Computed values

HfF4 adsorbed on dried amorphous SiO2, with strained, exposed Si and 1.4 free OH per nm², coverage 0.69 per nm², intact by RPBE-D3//r²SCAN+rVV10 (remark: the same calculation in r2SCAN+rVV10 missed its lab check; partly dissociated, with a bond stretched by over 18%; one small patch, and a learned potential made the glass; the surface is metastable, as it has a lower form; at best metastable, as a reacted form is lower in r2SCAN+rVV10) => energy of adsorption, negative when adsorption is favorable -1.51 eV